Calculated properties

When monoclinic PdPtSb2Se2 in P21 is calculated with r²SCAN+rVV10, the mean atomic volume is 21.5 Å^3/atom.
When Rh2O3(II)-type Al2O3 is calculated with DD-r²SCANH, the DD-r2SCANH minimum direct gap minus fundamental gap is 0.00 eV.